First-principles data

1. BaAs3 in C2/m, +0.8% (001) biaxial strain: PET-OMAD-S (machine-learned potential) lowest optical phonon at the zone centre (negative if imaginary) 42.19 cm⁻¹
2. ordered BaS0.25Se0.75 in R-3m: PBEsol hole mass (harmonic mean over directions) 0.490 m_e, shear modulus (Hill average) 23.50 GPa, Young's modulus (Hill average) 59.36 GPa, elastic constant C11 71.22 GPa, elastic constant C12 22.99 GPa
3. WRuIr2 in I4/mmm: r2SCAN+rVV10 density of states within about 0.2 eV of the Fermi level 0.621 states/eV per atom, mean Fermi velocity 4.836 10⁵ m/s
4. Sr2H2BrI in P4mm: r2SCAN+D3(BJ) volume 23.6 Å³ per atom